## Zn4HfSnO8 (F-43m)
MACE-MPA-0 (machine-learned potential) results
bulk modulus K: 144 GPa